Computed values

Within TASK, C_i near the SiO₂/4H-SiC(112̄0) interface (0.9 Å deep in a-SiO₂ from interface 1, coordination 1 C + 2 Si (q = +2), 1 C + 2 Si (q = -2)) (remark: one site in one model; shallow levels aren't counted; includes a wider rearrangement of the stack; the defect moves or rebonds away from this site) is found to have a stable charge state at the VBM of 4H-SiC of 1 e and an equilibrium charge state at E_F = E_C in 4H-SiC of -2 e.